Simulation summary

- sinoite (Si₂N₂O), -0.5% biaxial strain in the (001) plane: revPBE+D3(BJ) energy relative to the unstrained cell 0.463 meV/atom, mean in-plane stress, positive in tension -1.266 GPa
- GdCuSn in P6₃mc, hexagonal: MACE-MPA-0 (machine-learned potential) volume 22.3 Å³ per atom
- Hf3Zr3Al6C10 in P3m1: DFT-LDA calculated band gap 0.00 eV
- 8H-ZnS, +1% biaxial strain in the (10-10) plane: GGA-PBEsol lattice constant c 25.02 Å, density 4.156 g/cm³, mean distance to the nearest neighbour 2.324 Å, shortest distance from S to its first shell of neighbours 2.323 Å, longest distance from S to its first shell of neighbours 2.338 Å, strain normal to the (10-10) plane -0.801 % [experimental value: unstrained ZnS (8H, P63mc): a = 3.82, c = 24.96 Å; unstrained ZnS (phase not stated): density 4.04 g/cm³]